Calculated properties

Calculations on HfO2:Zr (2 nm, uncomplexed Zr) on SiO2 (1.3 nm) with DFT-PBEsol yield an equivalent oxide thickness t_eq of 1.75 nm.